clean cobalt (0001) surface, reaction Ru(EtCp)2 → Ru(EtCp)* + EtCp* (Ru(EtCp)2 = bis(ethylcyclopentadienyl)ruthenium) at a full inhibitor layer of 3-hexyne (bound by hexyne → C6H9* + ½ H2; 3.4 per nm²), less one molecule per cell,, slab cell with a surface area of 1.47 nm² by r2SCAN+rVV10 (remark: not checked against measurements; from a constrained structure, not a true saddle) => ΔE_TS (vs. separated reactants) 2.09 eV, activation barrier relative to the adsorbed state 2.91 eV, transition-state destabilization by the inhibitor (positive if raised), inhibited minus uninhibited surface at their respective best sites 2.70 eV
SnO2 (P42/mnm) doped on the Sn site at an atomic ratio Ge/(Ge+Sn) of 4.17% (1.1×10²¹ cm⁻³), regularly spaced neutral dopants, constrained to the pristine r2SCAN cell, no SO coupling by DFT (r2SCAN) (remark: not checked against measurements) => valence-band shift ΔE_v relative to the undoped crystal, aligned at the host cores 0.057 eV, unfolded weight at the valence band edge E_v 97 %, proportion of the VBM wavefunction residing on Ge 0.0 %, energy shift of the bottom of the conduction band on doping, with the cores of the host atoms lined up -0.079 eV, conduction-band-edge spectral weight after doping 99 %, projection of the CBM state onto Ge 3.0 %
aqueous cleavage of the Si-C bond of Si(OH)3-CH2SiH3 (a cluster model of SiC or SiCO) by water (helped by ethylenediamine), 3 additional explicit water molecules, 1 M etchant, associative mechanism by ωB97M-V/SMD//B3LYP-D4 (remark: this method missed its lab check) => effective activation Gibbs energy at 25 °C (maximum rise above the lowest preceding minimum, reactants included) 117.8 kJ/mol, log10 of the pseudo-first-order Eyring rate constant per bond in s⁻¹ at 25 °C and 1 mol/L etchant -7.8, log_10 of the per-bond second-order Eyring rate constant (M⁻¹ s⁻¹) at 25 °C in the dilute limit -7.8
the aqueous conversion of [ZrCl(OH)3(H2O)2] (distorted octahedral, singlet) to [ZrCl(OH)3(H2O)3] (capped octahedral, singlet), balanced by liquid water by r2SCAN-D4/SMD//B3LYP-D4 with no outer waters (remark: not checked against measurements) => standard Gibbs free energy change at 25 °C 27.0 kJ/mol
hydroxylated monoclinic HfO2(-111) with 2.3×10¹⁴ cm⁻² terminal and 2.3×10¹⁴ cm⁻² bridging OH groups, reaction O-H* + O-MoO2Cl* → (O)2MoO2* + HCl (later ligand exchange; following O-H* + MoO2Cl2 → O-MoO2Cl* + HCl; the grafted Mo is bonded to two O of the surface), lateral cell area of 1.31 nm² by rev-vdW-DF2//r2SCAN+rVV10 (remark: not checked against measurements) => ΔE to the non-interacting products (reaction energy) 1.70 eV, E_rxn to the isolated products, best site sampled 1.49 eV, E_rxn, adsorbed final state, no desorption 2.70 eV
a stack of Si3N4 on the polar faces of GaN, interface 2, the N face, (000-1), of GaN against Si3N4 by HISS (remark: one small model of the interface; the same calculation in HSE06 missed its lab check) => VBO, GaN relative to a-Si3N4, E_v(GaN) − E_v(a-Si3N4) -0.22 eV, conduction band edge offset between GaN and amorphous Si3N4 (positive when the GaN edge is lower) 1.44 eV
Y3Os8B6 in Fmmm, r2SCAN structure, axes a < b < c by hybrid DFT (HSE06) => mean Fermi velocity v_F 3.81 ×10⁵ m/s
β-silicon nitride, V_N-V_Si associate, 3-fold Si-coordinated N site, mean distance 1.74 Å, total magnetic moment 1 μB for q = 0 and 0 μB for q = -1, metastable configuration for q = 0 by HISS + one-dimensional multiphonon theory with HSE06 coupling (remark: near or past the s-wave limit, so it only shows fast capture; such values missed their lab check badly, and real capture can be far faster) => hole capture cross section by direct multiphonon emission at 300 K for the defect in charge state -1 5.6e-14 cm²
the aqueous cleavage of the Si-N bond of Si(OH)-NH at a corner of the cage Si4(NH)6, whose other corners bear H (a cluster model of silicon nitride) by F⁻, 3 further explicit waters, etchant at 1 mol/L, associative path by r2SCAN-D4/SMD//B3LYP-D4 (remark: this method missed its lab check; ωB97M-V's Si-N barriers are far below those from measured etch rates) => effective activation Gibbs energy at 25 °C (maximum rise above the lowest preceding minimum, reactants included) 42.1 kJ/mol, log10 of the pseudo-first-order Eyring rate constant per bond in s⁻¹ at 25 °C and 1 mol/L etchant 5.4
bare, unpassivated (110) NiAl, surface Al atom (bonded to 6 Ni and 4 Al, and to F of the adsorbate; 0.1 Å above the adsorbate-free surface's top heavy atom) beside reacted WF6 (split into F5W (on Al and Ni) and F (on Al)), surface concentration Γ = 1.08 nm⁻² by r2SCAN ΔSCF on r2SCAN+rVV10 geometries (remark: its lab check passed, but had no case like this; other products may be lower) => Al 2p3/2 chemical shift referenced to the substrate's own Al 2p3/2 line 0.42 eV, initial-state Al 2p3/2 chemical shift referenced to the substrate signal 0.51 eV, final-state relaxation term in BE(Al 2p3/2) − BE(substrate Al 2p3/2) -0.09 eV
silicon in Fd-3m, ordered alloy with Zn substituting for 1 of 16 Si atoms, charge-neutral Si15Zn cell with F-43m symmetry, sheared on the (111) plane in the [11-2] direction, remaining stresses relaxed to zero by DFT (r2SCAN) => strain perpendicular to the slip plane at a shear strain of 21% -0.5 %, strain perpendicular to the slip plane at a shear strain of 24.5% -0.6 %, strain perpendicular to the slip plane at a shear strain of 28% -0.7 %, strain perpendicular to the slip plane at a shear strain of 31.5% -0.8 %, strain perpendicular to the slip plane at a shear strain of 35% -1.2 %, strain perpendicular to the slip plane at a shear strain of 38.5% -1.6 %
V_O defect in the interface region of a-SiO2 on a-InGaZnO4, 0.3 Å into the amorphous SiO2 from interface 1, total charge 0, reaction: the O vacancy + H2 → 2 H on its cations by DFT (r2SCAN) (remark: one path at one site in one model; may include a change elsewhere in the stack; not checked against measurements) => forward energy barrier 1.29 eV, E_a,rev 2.19 eV, ΔE_rxn -0.90 eV